Crystal  Space group  Theory  Result
Cu2NiAsO6  C2/c  r2SCAN+U  distance to the next valence band of its spin 0.03 eV
tetragonal CaCdF6Fe  P42nm  r2SCAN+U  distance to the next valence band of its spin 0.00 eV; distance to the valence top of the other spin 1.90 eV